Computed values

Crystal  Symmetry  Case  Method  Remark  Result
InAu₂Sb  No. 123  -0.5% uniaxial strain along [100]  r²SCAN  doubtful: the k-mesh, or the interpolation on it, may be too coarse  E_strain 0.082 meV/atom; uniaxial stress (tension positive) -0.211 GPa
CsLuO₂  No. 166  -  PBEsol  -  atomic volume 17.2 Å^3/atom
C₇H₉N  No. 15  at 1.5 GPa  HSE06+D3  -  longest N bond length in the first coordination shell 1.329 Å; ΔV/V_0 -10.13 %
Mn₆SiGeC₂  No. 121  +3% biaxial strain in the (001) plane  PBEsol+DMFT  -  calculated VBM–CBM gap 0.00 eV
Zn₆SSe₂Te₃  No. 6  -  WC  -  calculated direct gap E_g,dir 0.918 eV
MgRuCuZn  No. 47  +3.6% biaxial strain in the (001) plane, other dimensions held  vdW-DF2  -  D(E) averaged from about 0.2 eV below to about 0.2 eV above E_F 0.514 states/eV per atom; ⟨v_F⟩ 3.651 10⁵ m/s; E_strain 26.02 meV/atom; mean in-plane normal stress in the tension-positive convention 7.009 GPa
CaCuAs  P-6m2  -  LDA  -  atomic volume 19.0 Å^3/atom
Ru₂Ag₂Co  No. 160  -  r²SCAN  doubtful: it includes the strain energy of another functional's geometry  enthalpy of formation 0.28 eV per atom